Computed values

Q: What does HSE06 give for Os on Ga's site in wurtzite GaN (P63mc) (charge 0, spin 1/2, about Cs symmetry, nucleus: Os with 4 N at 1.98 to 2.07 Å, part of the defect and with the most spin) (remark: transition-metal guests' couplings missed their lab check; much of the isotropic part may be the PAW potential's error; the PAW potential made test molecules' isotropic parts too large; the orbital term is left out, and may be large; the isotropic part lacks core polarization; in a test radical the isotropic part was over 25% off the all-electron value)?
A: The smallest-magnitude principal value of the ¹⁸⁹Os hyperfine tensor is -46.6 MHz, the intermediate-magnitude principal value of the ¹⁸⁹Os hyperfine tensor is -113 MHz and the ¹⁸⁹Os A-tensor principal component (largest in magnitude) is 194 MHz.

Q: What does HSE06 (relaxed in HSE06) give for Cl interstitial in amorphous In-Ga-O (In:Ga = 1:2) (at a site where it relaxes in charge state -1 to a chloride ion with one Cl–Ga bond of 2.62 Å and two Cl–In bonds of 2.81 and 2.83 Å, Fermi level at the CBM, relative to ½Cl2) (remark: a learned potential made the glass; not checked against measurements; one site in one model)?
A: The E_f (q = -1) is -0.71 eV.

Task: estimate the LAK on r²SCAN geometries result for a Ga atom (bonded to 4 O; 3.97 Å from the defect) at an O vacancy (charge 0; the missing O was bonded to 2 Ga and 2 Zn; nearest metals Ga at 1.5 Å, Zn at 1.6 Å, Zn at 2.3 Å, Ga at 2.7 Å and Ga at 3.5 Å) in non-crystalline In–Ga–Zn oxide with [In]:[Ga]:[Zn] = 1:3:6 (remark: such values missed their lab check; a learned potential made the glass).
Answer: ⁷¹Ga quadrupole coupling C_Q (eQV_zz/h) 15.3 MHz

Q: What does HSE06 give for a pair made of Mg on the B site and the H interstitial (Mg(B)–H(i)) in cubic BN (most stable geometry for each charge state) (remark: not checked against measurements)?
A: The relaxation volume of the defect with charge 0 is 12.1 Å^3, the biaxial strain coefficient of the formation energy, (001) plane, tensile strain positive, charge state q = 0 is -477 meV/%, the lowest slope of formation energy vs. tensile strain among defect orientations, uniaxial stress along [110], charge 0 is -260 meV/% and the dE_f/dε for uniaxial stress ∥ [110] (ε > 0 in tension, q = 0, max. over orientations) is -221 meV/%.